Q: What does hybrid DFT (HSE06) give for TiSnTaS6 [P3m1, #156]?
A: The density of states within about 0.2 eV of the Fermi energy is 0.243 states/eV per atom.

Q: What does DFT-PBEsol give for hcp Ti (uniaxial [11-20] strain of -1%)?
A: The density of states within about 0.2 eV of the Fermi energy is 1.132 states/eV per atom, the avg. Fermi velocity v_F is 2.693 10⁵ m/s, the strain-induced change in total energy is 0.827 meV/atom and the uniaxial stress (tension positive) is -1.409 GPa.

Q: What does hybrid DFT (HSE06) give for Sc3Ir2Ag [Cmmm] (on the lattice of Sc3Ir2Cu)?
A: The density of states within about 0.2 eV of the Fermi energy is 0.403 states/eV per atom.

Task: estimate the mBEEF result for HfRuIrTl [F-43m, #216].
Answer: density of states within about 0.2 eV of the Fermi energy 0.146 states/eV per atom

Q: What does DFT-PBEsol give for TiAlSe [P4/nmm, #129] (fixed ZrAlSe cell)?
A: The density of states within about 0.2 eV of the Fermi energy is 0.713 states/eV per atom.

Task: estimate the DFT (r2SCAN) result for BaGaN [P4/nmm, #129].
Answer: density of states within about 0.2 eV of the Fermi energy 0.244 states/eV per atom, direction-averaged Drude plasma frequency 2.390 eV, intraband plasma frequency ω_p (E ∥ ab) 2.754 eV, unscreened plasma frequency along c 1.400 eV, ρ × λ (directional average) 42.50 10⁻¹⁶ Ω m² and ρλ figure of merit for basal-plane transport 35.49 10⁻¹⁶ Ω m²

Q: What does DFT (LDA) give for TiTaWRh [F-43m] (remark: doubtful)?
A: The density of states within about 0.2 eV of the Fermi energy is 0.380 states/eV per atom.

Task: estimate the hybrid DFT (HSE06) result for TaZnGaMg [I-4m2, #119] (fixed TaZnGaAl cell).
Answer: density of states within about 0.2 eV of the Fermi energy 0.519 states/eV per atom and avg. Fermi velocity v_F 4.842 10⁵ m/s

Q: What does DFT-PBEsol give for GeSe2 [I4/mcm, #140]?
A: The density of states within about 0.2 eV of the Fermi energy is 0.137 states/eV per atom.

Q: What does BEEF-vdW give for Ca2Pd4SiGeBi2 [Amm2, #38]?
A: The density of states within about 0.2 eV of the Fermi energy is 0.507 states/eV per atom.

Task: estimate the DFT (r2SCAN) result for Ir5Al4Ge [P4/mmm] (-2% uniaxial strain along [110]).
Answer: density of states within about 0.2 eV of the Fermi energy 0.271 states/eV per atom

Q: What does DFT-PBEsol give for Sc3Au2Pt [P4/mmm]?
A: The density of states within about 0.2 eV of the Fermi energy is 0.722 states/eV per atom, the Voigt–Reuss–Hill shear modulus is 36.21 GPa, the Hill-averaged Young's modulus is 99.26 GPa, the second-order elastic constant C11 is 153.8 GPa, the second-order elastic constant C12 is 121.6 GPa and the second-order elastic constant C13 is 109.6 GPa.

Task: estimate the DFT (LDA) result for Sc2Si [P6_3/mmc, #194].
Answer: density of states within about 0.2 eV of the Fermi energy 1.342 states/eV per atom

Task: estimate the MS2 result for YPt6B2 [P6/mmm, #191] (fixed CaPt6B2 cell).
Answer: density of states within about 0.2 eV of the Fermi energy 0.288 states/eV per atom

Task: estimate the hybrid DFT (HSE06) result for PdAgZnIn [F-43m, #216].
Answer: density of states within about 0.2 eV of the Fermi energy 0.241 states/eV per atom, avg. Fermi velocity v_F 14.52 10⁵ m/s, Voigt–Reuss–Hill shear modulus 25.03 GPa, Hill-averaged Young's modulus 69.84 GPa, second-order elastic constant C11 121.8 GPa and second-order elastic constant C12 105.1 GPa

Task: estimate the r2SCAN+rVV10 result for FeCuZn6 [P4/mmm, #123] (remark: not the ground state).
Answer: density of states within about 0.2 eV of the Fermi energy 0.345 states/eV per atom, spin polarisation near the Fermi level -38.95 % and maximum site-projected spin moment 2.513 μB

Task: estimate the WC result for AlB3P2Sb2 [Cmm2, #35].
Answer: density of states within about 0.2 eV of the Fermi energy 0.034 states/eV per atom

Q: What does SOGGA give for TaRuIrCo [Pmmm, #47]?
A: The density of states within about 0.2 eV of the Fermi energy is 0.844 states/eV per atom and the avg. Fermi velocity v_F is 3.969 10⁵ m/s.

Task: estimate the BLYP result for TiAu5 [Cmmm, #65] (P = 10 GPa).
Answer: density of states within about 0.2 eV of the Fermi energy 0.713 states/eV per atom, spin polarisation near the Fermi level 26.95 % and maximum site-projected spin moment 0.534 μB

Task: estimate the PBEsol+SOC result for Gd2Cu2GeSn [P-6m2].
Answer: density of states within about 0.2 eV of the Fermi energy 0.322 states/eV per atom, maximum site-projected spin moment 6.764 μB and largest single-atom μ_orb (magnitude) 0.057 μB

Q: What does DFT (LDA) give for Fe2Ni3Au [P4/mmm, #123]?
A: The density of states within about 0.2 eV of the Fermi energy is 0.830 states/eV per atom, the spin polarisation near the Fermi level is -58.25 % and the maximum site-projected spin moment is 2.557 μB.

Task: estimate the HSE12s+SOC result for CuPt4Al5 [P4/m, #83].
Answer: density of states within about 0.2 eV of the Fermi energy 0.281 states/eV per atom

Task: estimate the hybrid DFT (HSE06) result for MgZrAuAg [F-43m, #216].
Answer: density of states within about 0.2 eV of the Fermi energy 0.341 states/eV per atom and avg. Fermi velocity v_F 6.093 10⁵ m/s

Task: estimate the r2SCAN+SOC result for TiNb2Si6 [C222, #21].
Answer: density of states within about 0.2 eV of the Fermi energy 0.242 states/eV per atom